- defect pyrochlore BiScO₃, P1 crystal, free of mechanical stress: r²SCAN+rVV10 (remark: not checked against measurements; the defect-pyrochlore cell is partly reconstructed; the defect-pyrochlore cell's phonons weren't tested) avg. bond distance for Bi 2.189 angstrom, Bi effective coordination number 3.6, avg. bond distance for Sc 2.091 angstrom, Sc effective coordination number 5.4